Simulation summary

hybrid DFT (HSE06) predicts that Cr$_{2}$MgO$_{7}$ (No. 4) has a calculated least direct gap of 3.69 eV and a calculated band gap with spin-orbit coupling of 3.67 eV.
hybrid DFT (HSE06) predicts that SnHPO3 (Cc) has a calculated least direct gap of 4.64 eV, a calculated band gap with spin-orbit coupling of 4.37 eV and a calculated least direct gap with spin-orbit coupling of 4.62 eV.
hybrid DFT (HSE06) gives InMnLiF$_{6}$ (No. 102) a calculated least direct gap of 4.23 eV.
hybrid DFT (HSE06) gives Sn$_{4}$SiS$_{6}$ (No. 9) a calculated least direct gap of 1.95 eV, a calculated band gap with spin-orbit coupling of 1.88 eV and a calculated least direct gap with spin-orbit coupling of 1.93 eV.
hybrid DFT (HSE06) gives CoPO$_{4}$ (No. 63) a calculated least direct gap of 2.74 eV.
hybrid DFT (HSE06) predicts that AgTeSe$_{3}$ (No. 12) has a calculated least direct gap of 0.25 eV, a calculated band gap with spin-orbit coupling of 0.14 eV and a calculated least direct gap with spin-orbit coupling of 0.26 eV.
hybrid DFT (HSE06) predicts that RhCa$_{2}$O$_{4}$ (No. 142) has a calculated least direct gap of 1.30 eV.
hybrid DFT (HSE06) predicts that Ca$_{6}$P$_{3}$N (No. 148) has a calculated least direct gap of 2.25 eV and a calculated band gap with spin-orbit coupling of 2.04 eV.